DFT results

Formula; Symmetry; Case; Method; me* [m0]
ilmenite-type MgSiO₃; -; -; GGA-PBE; 0.39
SnSr₃Te₄; Pm3̄m; -; r²SCAN; 0.13
KO3Br; R3m; +2.4% biaxial strain in the (0001) plane; GGA-PBEsol; 0.68
cubic Rb₂Se; -; under 1 GPa; PBEsol+D3+SOC; 0.31